{"compound": "Ta3Ru2Al", "space_group": "P4/mmm", "method": "HSE12s+SOC", "density of states within about 0.2 eV of the Fermi level [states/eV per atom]": 0.447}
{"compound": "NiCu4Al2 (11-20)", "space_group": "R3m", "system": "6.6 Å film", "method": "HSE06 hybrid DFT", "density of states within about 0.2 eV of the Fermi level [states/eV per atom]": 0.264}